DFT results

When a Pd_Mg center in magnesium aluminate (No. 141) (substitution level 1/4) is calculated with HSE06 (remark: doubtful: it includes the strain energy of another functional's geometry), the substitution energy is 7.50 eV. We ran PBEsol+D3 on a Si_P center (site 3 of 4) in InAl₆P₄As₃ (No. 160) (substitution level 1/12) (remark: doubtful: it includes the strain energy of another functional's geometry) and found that its substitution energy is 2.19 eV. When a N_O center in Ba₂RuInO₆ (No. 225) (substitution level 1/18) is calculated with r2SCAN (remark: not the ground state), the substitution energy is 4.13 eV. We ran PBEsol on a W_Hf center in o-hafnia (No. 29) (substitution level 1/8) and found that its substitution energy is 6.21 eV.